Simulation summary

| Compound | Symmetry | Theory | Remark | Result |
|---|---|---|---|---|
| TaPd2Al | P4/mmm | optB88-vdW | - | calculated band gap 0.00 eV |
| La<sub>2</sub>CdSiO<sub>6</sub> | R-3, No. 148 | AM05 | doubtful | hole mass (harmonic mean over directions) 1.994 m_e |